| crystal | space group | case | method | remark | work function [eV] |
|---|---|---|---|---|---|
| InSb2Te4 | - | 2D sheet | DFT-r2SCAN | - | 4.6 |
| NiPt(001) | I41/amd, tetragonal | film thickness 3.8 Å | DFT-PBEsol | - | 5.6 |
| TiCoGeSi(100) | Pmn21, orthorhombic | film thickness 7.6 Å | v2-sregTM | - | 4.6 |
| Ti2WMoC4(11-20) | R3m, rhombohedral | film thickness 6.1 Å | DFT-r2SCAN | - | 4.1 |
| MnFe2Al3(101) | P4/mmm, tetragonal | film thickness 5.4 Å | DFT-HSE06 | doubtful | 4.2 |
| Fe3Ga2(11-20) | R-3m, rhombohedral | film thickness 8.1 Å | DFT (LDA) | - | 5.0 |
| ZrTi2In5(100) | I4/mmm, tetragonal | film thickness 10.6 Å | DFT-HSE06 | - | 4.2 |
| 3R-CaGe2(11-20) | - | film thickness 3.9 Å | DFT-r2SCAN | - | 3.1 |
| Ca6Pt5Ag(010) | Cmmm, orthorhombic | film thickness 7.3 Å | DFT-HSE06 | doubtful | 3.0 |
| W2B3 | Imm2 | (100) surface, 7.6 Å film | DFT-HSE06 | - | 5.1 |
| V3WAl2C2(11-20) | P3m1, trigonal | film thickness 5.8 Å | r2SCAN+SOC | - | 4.0 |
| AgCrTe2(10-10) | R-3m, rhombohedral | film thickness 5.7 Å | DFT-r2SCAN | - | 5.1 |
| ScNi8P2(001) | C2/m, monoclinic | film thickness 6.7 Å | DFT-HSE06 | - | 4.5 |
| Pd3AgZn(001) | C2/m, monoclinic | film thickness 21.1 Å | DFT-r2SCAN | - | 4.4 |
| Ti3V2N4(001) | C2/m, monoclinic | film thickness 12.4 Å | BEEF-vdW | - | 4.0 |
| LaPdGe2Si(100) | I4mm, tetragonal | film thickness 11.1 Å | HSE12s | - | 3.9 |
| Y5Sc4Rh4(110) | I4/m, tetragonal | film thickness 8.3 Å | DFT-HSE06 | - | 2.9 |
| Pt2CuIn4 | R-3m | (10-11) surface, 11.0 Å film | DFT-PBEsol | - | 4.0 |
| CrPd3Au(001) | C2/c, monoclinic | film thickness 9.0 Å | DFT-HSE06 | not the ground state | 4.8 |
| InAuNiSn(010) | C2/m, monoclinic | film thickness 8.3 Å | r2SCAN+rVV10 | - | 4.5 |
| Cu7Al6(10-11) | R-3m, rhombohedral | film thickness 12.4 Å | SOGGA | - | 4.5 |
| NbW3Mo | Fmm2 | (010) surface, 4.5 Å film | DFT-PBEsol | - | 4.7 |
| Ta3NbC(110) | C2/m, monoclinic | film thickness 12.5 Å | vdW-DF3-opt2 | - | 3.8 |
| ThNiAl(10-10) | P-62m, hexagonal | film thickness 6.0 Å | DFT-PBEsol | - | 3.0 |